Computed values

DFT (PBEsol) predicts that a substitutional Mn impurity at the Ag site in AgIn3 [P63/mmc] (1/6 substitution) has a density of states N(E) averaged over approximately EF ± 0.4 eV of 0.467 states/eV per atom, a DOS spin polarization near EF of -12.72 %, a net spin magnetisation per cell of 3.622 μB and a maximum site-projected spin moment of 3.650 μB.

DFT (PBEsol) gives the neutral Mn vacancy (12-fold site) in Mn2As (dimanganese arsenide) [P4/nmm] (24 atoms/cell) a density of states N(E) averaged over approximately EF ± 0.4 eV of 0.750 states/eV per atom, a DOS spin polarization near EF of -19.33 %, a net spin magnetisation per cell of 36.11 μB and a maximum site-projected spin moment of 2.923 μB.

LAK predicts that a neutral Nb antisite on the Ti site in NbTiS4 [P-6m2] (24 atoms/cell) (remark: doubtful: the cells may differ in a second way, such as a distortion that only some of them made, so their differences needn't come from the stated change) has a density of states N(E) averaged over approximately EF ± 0.4 eV of 0.577 states/eV per atom.

WC gives a neutral Hf vacancy in HfNbAlC [P-3m1] (32-atom cell) a density of states N(E) averaged over approximately EF ± 0.4 eV of 0.488 states/eV per atom.

TPSS gives InGaTe2 [P2/m] a density of states N(E) averaged over approximately EF ± 0.4 eV of 0.421 states/eV per atom.

rev-vdW-DF2 predicts that a substitutional Sb impurity at the Ni site in NiO (nickel(II) oxide) [I4/mmm] (1/16 substitution) (remark: not the ground state) has a density of states N(E) averaged over approximately EF ± 0.4 eV of 0.664 states/eV per atom, a DOS spin polarization near EF of -38.01 %, a net spin magnetisation per cell of 25.04 μB and a maximum site-projected spin moment of 1.390 μB.

r2SCAN meta-GGA predicts that a substitutional Ga impurity at the Sn site (next to 2 C) in Sn2Si2CGe3 [Pmm2] (12.5% Ga-doped) has a density of states N(E) averaged over approximately EF ± 0.4 eV of 0.131 states/eV per atom.

PBE+D3(BJ) predicts that InSbTe3 [R3m] has a density of states N(E) averaged over approximately EF ± 0.4 eV of 0.265 states/eV per atom.

WC gives RuCuAl2 [Amm2] a density of states N(E) averaged over approximately EF ± 0.4 eV of 0.328 states/eV per atom.

PBEsol+D3(BJ) predicts that a substitutional Al impurity at the Cu site (site 1 of 5) in MgCu5S6 [Cm] (6.67% Al-doped) has a density of states N(E) averaged over approximately EF ± 0.4 eV of 0.708 states/eV per atom.

PBE+D3(BJ) gives Cl substituting for S (site 2 of 8) in Ta2WMoS8 [P1] (1 in 16) a density of states N(E) averaged over approximately EF ± 0.4 eV of 0.336 states/eV per atom.

DFT (PBE) gives NiAs-type vanadium phosphide a density of states N(E) averaged over approximately EF ± 0.4 eV of 0.621 states/eV per atom.

r2SCAN meta-GGA gives fluorite-type cobalt disilicide [Fm-3m] a density of states N(E) averaged over approximately EF ± 0.4 eV of 0.316 states/eV per atom.

DFT (PBE) gives the neutral Si vacancy in Ge7Si [R3] (32 atoms/cell) a density of states N(E) averaged over approximately EF ± 0.4 eV of 0.227 states/eV per atom.

DFT (PBEsol) gives a substitutional Mo impurity at the Zr site in Co2ZrSi2 [I4/mmm] (1/5 substitution) a density of states N(E) averaged over approximately EF ± 0.4 eV of 0.591 states/eV per atom.

RPBE gives Ba3CdInSb4 [Cm] a density of states N(E) averaged over approximately EF ± 0.4 eV of 0.239 states/eV per atom.

r2SCAN meta-GGA predicts that the neutral Sb vacancy in GeSb2Te4 (GST124) [R-3m] (28 atoms/cell) (remark: doubtful: the average over energy may be far from the value at the Fermi level itself, and can even change the other way) has a density of states N(E) averaged over approximately EF ± 0.4 eV of 0.458 states/eV per atom.

GFN1-xTB (tight binding) gives a neutral O interstitial in CSi7 [Amm2] (32-atom cell) a density of states N(E) averaged over approximately EF ± 0.4 eV of 0.154 states/eV per atom.

DFT (PBEsol) gives S substituting for C (site 1 of 2) in W2C [P-31m] (1 in 9) a density of states N(E) averaged over approximately EF ± 0.4 eV of 0.464 states/eV per atom.

DFT-LDA predicts that a substitutional Cl impurity at the Te site (site 1 of 3) in Hf2ZrSe3Te3 [P3m1] (16.7% Cl-doped) has a density of states N(E) averaged over approximately EF ± 0.4 eV of 0.292 states/eV per atom.

WC gives Cu3ZnPd2 [P-3m1] a density of states N(E) averaged over approximately EF ± 0.4 eV of 0.356 states/eV per atom.

DFT (PBEsol) predicts that a substitutional Sn impurity at the Al site (site 1 of 4) in Ta3Al5 [Pmmm] (20% Sn-doped) has a density of states N(E) averaged over approximately EF ± 0.4 eV of 0.583 states/eV per atom.

DFT (PBE) predicts that YSc2N3 [P-3m1] has a density of states N(E) averaged over approximately EF ± 0.4 eV of 0.039 states/eV per atom.

PBE+D3(BJ) gives a substitutional P impurity at the S site (next to 3 Ta) in TaWS4 [P-6m2] (6.25% P doping, +1% biaxial strain in the (0001) plane) (remark: doubtful: the average over energy may be far from the value at the Fermi level itself, and can even change the other way) a density of states N(E) averaged over approximately EF ± 0.4 eV of 0.351 states/eV per atom.